Compound; Symmetry; System; Theory; Calculated energy band gap [eV]; lab value
zinc-blende SnGe; -; -; rSCAN; 0.00; -
In3AlGa2Se6; -; atomically thin sheet, isotropic in-plane strain of +4.8%; HSE06@PBE; 1.64; -
rock-salt rubidium chloride; Fm-3m, #225; under biaxial strain of -1.5% in the (001) plane; GW (G₀W₀@PBE); 7.81; unstrained RbCl (rocksalt, Fm-3m): band gap = 8.2 eV (80 K, direct, Γ15(3/2)-Γ1 interband threshold, optical absorption)
2H-silicon carbide; -; -; rSCAN; 2.69; band gap = 3.3 eV (2H, indirect)